Task: estimate the r²SCAN+rVV10 result for the point defect N(i) in Al4Sb3As in P-43m (atomically ordered alloy).
Answer: Q_Bader(N), q = +1 -2.03 e, Q_Bader(N), q = 0 -2.06 e, Q_Bader(N), q = -1 -2.09 e and Q_Bader(N), q = -3 -2.50 e

Task: estimate the DFT (r2SCAN) result for Ag at the Mo/TaN coincidence phase boundary, (110) plane of Mo against the N-terminated (0001) plane of WC-type TaN (Γ = 1/1.05 atoms/nm², 15:14 interface supercell, twisted by 0.4°, TaN lattice strained 1.4% and -0.7%) (remark: not checked against measurements; an idealized interface, with no sites tried inside the TaN; the fracture surfaces are metastable).
Answer: ΔE_seg (free surface) for a solute moving from a bulk Mo substitutional site onto the Mo fracture surface, negative if bound -2.36 eV

Task: estimate the r²SCAN+rVV10 result for a short-circuited Rh(111)/wurtzite Zn0.67Mg0.33O(0001)/Rh(111) capacitor (fcc rhodium constrained to the film's in-plane cell, ordered alloy 8 cationic layers thick with minority cations along zigzag chains, one domain, sharp interfaces, polarization directed away from the electrode next to the first layer) (remark: not checked against measurements).
Answer: mean Bader charge per cation in cation plane 1 1.40 e, mean Bader charge per cation in cation plane 2 1.41 e, mean Bader charge per cation in cation plane 3 1.41 e, mean Bader charge per cation in cation plane 4 1.41 e, mean Bader charge per cation in cation plane 5 1.41 e and mean Bader charge per cation in cation plane 6 1.41 e

Q: What does r²SCAN ΔSCF give for an O atom (of a hydroxyl; neighbours Zn at 1.97 Å (which has 4 O), Zn at 1.98 Å (4 O), Zn at 2.46 Å (5 O); H at 0.971 Å; 0.97 Å from the defect) at interstitial H (charge +1; as a hydroxyl; nearest metals Zn at 2.3 Å, Zn at 2.3 Å, Zn at 2.5 Å, Zn at 2.6 Å and Zn at 2.6 Å) in Ga-Zn-O in the amorphous phase (Ga:Zn at. ratio 1:5) (remark: a learned potential made the glass; without the cell's charged background, about 0.2 eV higher per unit of positive charge)?
A: The O 1s XPS binding energy shift vs. the mean over O atoms in the defect-free film is 1.13 eV.

Task: estimate the PBEsol + defect scattering theory result for the point defect Cl(i) in PtSi (platinum silicide) in Pnma (with one Pt atom displaced off-site) (remark: not checked against measurements; the crystal distorts easily, so it may depend on the cell; less reliable, as a host atom has left its site; may depend on the cell's size).
Answer: Tr(Δρ0)/(3c) (c → 0) 68.5 μΩ cm per at.%, residual resistivity increase per at.% of defects along [100], dilute limit 71.7 μΩ cm per at.%, dρ_0,b/dc (c → 0) 62.2 μΩ cm per at.% and Δρ0,c per at.% in the dilute limit 71.7 μΩ cm per at.%

Q: What does r²SCAN+rVV10 give for a Pt(001) top electrode / P4mm BaTiO3(001) / SrO-terminated SrRuO3(001) bottom electrode stack under short-circuit conditions (17 cation planes thick, ending in TiO2, cubic perovskite SrRuO3 and fcc Pt strained to fit the film, abrupt single-domain model, polarized away from the top interface, reached by spontaneous reversal from the opposite polarity, at the interface that the polarization points toward) (remark: not checked against measurements)?
A: The number of contacts per unit area between film Ti and electrode Sr atoms is 25.4 per nm², the shortest contact distance between film Ti and electrode Sr atoms is 3.41 Å, the avg. contact length, film Ti to electrode Sr is 3.41 Å, the number of contacts per unit area between film Ba and electrode Sr atoms is 6.4 per nm², the shortest contact distance between film Ba and electrode Sr atoms is 3.99 Å and the avg. contact length, film Ba to electrode Sr is 3.99 Å.

Task: estimate the HSE06 on r²SCAN geometries result for an O atom (bonded to 2 Ga and 1 Zn at 1.80 to 2.02 Å) in Ga-Zn-O in the amorphous phase (Ga:Zn at. ratio 1:2) (non-defective cell, melt-quench realization 4) (remark: such values missed their lab check; a learned potential made the glass).
Answer: ¹⁷O quadrupolar coupling constant C_Q 5.31 MHz

Q: What does RPBE//rev-vdW-DF2 give for the reaction IrCl(CO)3* → Ir(CO)3* + Cl* on Si-terminated IrSi(011) (axes b < a < c) precovered with 7.6 I per nm² (1.57 nm² cell) (remark: the saddle has no imaginary mode on a rigid slab; the layer rearranges into a higher form than its reference, and a lower one may exist; the reactant is unbound in this method, so this means little)?
A: The energy barrier for the surface reaction from the adsorbed initial state is 3.61 eV.